Simulation summary

When the reaction Ru(CH2CHCH2)2(cod)* → Ru(CH2CHCH2)2* + cod* on Ru(0001) precovered with 7.5 O per nm² (1.59 nm² cell, cod: 1,5-cyclooctadiene) is calculated with optB88-vdW//rev-vdW-DF2 (remark: the same calculation in rev-vdW-DF2 missed its lab check on clean surfaces' barriers), the activation barrier from the adsorbed reactant is 1.55 eV and the energy of the transition state relative to the gas-phase reactant is -0.11 eV. When the reaction SiH3N(CH3)2* → N(CH3)2* + SiH3* on Co/Si-terminated CoSi(100) precovered with 3.4 N(CH3)2 per nm² (A = 1.17 nm²) is calculated with rev-vdW-DF2 (remark: this method missed its lab check on clean surfaces' barriers; the layer rearranges into a higher form than its reference, and a lower one may exist; it may split as it lands; the barrier may be too high, as the path starts above the reactants' lowest state), the activation barrier from the adsorbed reactant is 1.45 eV.